## Mg₂GeZnS₄ (P4mm)
PET-OMAD-S (machine-learned potential) results
formation energy: -0.94 eV atom⁻¹

## ordered SrHf₀.₅Ti₀.₅O₃ (Pmm2)
DFT-PBEsol results
formation energy: -3.36 eV atom⁻¹

## ZrNb3O8 (C222)
DFT-PBEsol results
formation energy: -2.76 eV atom⁻¹

## MnCuRb₃O₄ (Cmcm)
PBE+U results
formation energy: -1.54 eV atom⁻¹